We ran r²SCAN+rVV10 on perovskite-type CaTiO3 in which magnesium replaces 1 of the calcium atoms in 8 formula units (unstressed, Pm symmetry, axes ordered a ≤ b ≤ c (pseudocubic)) (remark: not checked against measurements; the perovskite cell's tilts and polarity may come from its cation order) and found that its mean bond angle at the anions that join octahedra is 151.8 degrees and its largest deviation of a cell angle from 90° is 1.1 degrees.